Simulation summary

Li$_8$SnO$_6$ (lithium tin oxide) (R$\bar{3}$), at a pressure of 9 GPa by GGA-PBE → computed smallest direct gap 4.713 eV
ScBiFe$_2$O$_6$ (scandium bismuth iron oxide) (R3), FM state by AM05 → density of states within about 0.2 eV of the Fermi level 0.507 states/eV per atom, spin polarisation near the Fermi level -99.94 %, largest spin moment on one atom 3.297 μB
ordered Ta$_{0.25}$Nb$_{0.75}$O$_2$ (Pmmm), +1.5% (001) biaxial strain, out-of-plane dimension fixed by r²SCAN → mean distance to the nearest neighbour 2.034 Å, shortest distance from Ta to its first shell of neighbours 1.998 Å, longest distance from Ta to its first shell of neighbours 2.074 Å
ordered CdS$_{0.5}$Se$_{0.5}$ (P3m1) by PET-OMat-S+D3(BJ) (machine-learned potential) → volume 26.9 Å³/atom